{"formula": "Li4H3I", "sg": "Pm-3m", "xc": "vdW-DF-cx", "effective mass of electrons [m0]": 0.57}